Calculated properties

1. Ga5InN6 (P3m1), +1% biaxial strain in the (0001) plane, other dimensions held: r²SCAN+rVV10 effective mass of electrons 0.15 m0
2. GeSi2O6 (C222): vdW-DF-cx effective mass of electrons 0.70 m0
3. ZrGeO4 (I-4m2): revTPSS effective mass of electrons 0.58 m0
4. Sc3InAlN5 (R3m): r²SCAN effective mass of electrons 0.43 m0
5. ordered W0.25Mo0.75SeTe (Imm2), +2.25% biaxial strain in the (010) plane, other dimensions held: rVV10 effective mass of electrons 0.67 m0
6. PbZn6S7 (R3m): PBE effective mass of electrons 1.10 m0
7. NaHSO4 (P2_1/c), +1.2% shear strain between [100] and [010]: SCAN effective mass of electrons 0.54 m0
8. Ge2ZrSnO6 (P4/mmm): AM05 effective mass of electrons 0.29 m0
9. ordered Mg0.4Zn0.6O (R-3m): r²SCAN effective mass of electrons 0.28 m0
10. ordered YSc0.5Ga0.5N2 (R-3m), -1.5% uniaxial strain along [1-100]: r²SCAN (remark: doubtful) effective mass of electrons 0.37 m0
11. wurtzite AlN (P6_3mc), at 9 GPa: r²SCAN+D4 effective mass of electrons 0.33 m0
12. ordered Ge0.5Si2.5N4 (I-4), -2% biaxial strain in the (110) plane: LDA effective mass of electrons 0.62 m0
13. zinc-blende CdTe (F-43m), at 2 GPa: LDA effective mass of electrons 0.06 m0 [experiment: CdTe (zincblende, F-43m) at ambient pressure: electron mass 0.11 m_e (300 K)]
14. MgSnO2 (P4mm): rev-vdW-DF2 effective mass of electrons 0.63 m0
15. SD-Li2PNO2, +3% biaxial strain in the (010) plane, other dimensions held: PBEsol effective mass of electrons 0.58 m0
16. MgMnO3 (I4/mcm): RPBE (remark: doubtful) effective mass of electrons 0.39 m0